Simulation summary

formula, symmetry, case, method, remark, result
GaAs (gallium monoarsenide), -, "defect pair of tin replacing gallium and a vacant gallium site (SnGa–VGa), charge -2, atom: As with 3 Ga at 2.41 to 2.43 Å, 2.2 Å from the defect", PBEsol ΔSCF on r2SCAN geometries, such values missed their lab check; one k-point can split like atoms by about 0.3 eV, As 3d core-level shift (CLS) referenced to the ideal bulk crystal -1.01 eV
Al2O3 on the As-terminated In0.5Ga0.5As(001) surface, -, "As atom (bonded to 1 Ga at 2.46 Å, 1 Al at 2.51 Å and 1 In at 2.69 Å; 0.0 Å from the defect's centre; 0.8 Å into the In0.5Ga0.5As from the interface) at an As dangling bond (backed by one Al, one Ga and one In) (charge -1; 0.8 Å into the In0.5Ga0.5As from the interface) in a stack", r2SCAN ΔSCF on HSE06 geometries, atoms' shifts narrowly missed their lab check; one small model of the interface; the alloy is an ordered stand-in, "EB(As 3d, with defect) − EB(As 3d, same atom without defect) -1.37 eV"
AlAs (aluminium arsenide), -, "antisite arsenic on the aluminum sublattice (AsAl), charge 0, atom: As with 4 As at 2.59 to 2.61 Å, part of the defect", r2SCAN ΔSCF, "such values missed their lab check; less sure, as charge may have moved towards the hole", As 3d core-level shift (CLS) referenced to the ideal bulk crystal 1.04 eV; screening contribution to the As 3d binding-energy shift with respect to the pristine crystal -0.32 eV
CuAu-I ordered GaInAs2, P-4m2, "hafnium replacing gallium (HfGa), In and Ga in alternate (001) planes (the real alloy is mostly random), charge +1, atom: As with 1 Ga at 2.50 Å, 1 Hf at 2.58 Å and 2 In at 2.66 Å, 2.6 Å from the defect", r2SCAN ΔSCF, such values missed their lab check; one k-point can split like atoms by about 0.3 eV, As 3d core-level shift (CLS) referenced to the ideal bulk crystal 0.13 eV; initial-state As 3d binding-energy shift with respect to the pristine crystal 0.05 eV; screening contribution to the As 3d binding-energy shift with respect to the pristine crystal 0.08 eV